First-principles data

With LDA, we obtain for CuGa2PSeS (space group C2221) (remark: doubtful: it includes the strain energy of another functional's geometry) an energy of mixing from CuGa2PSe2 and CuGa2PS2 in the I-4m2 structure of -0.489 meV/atom.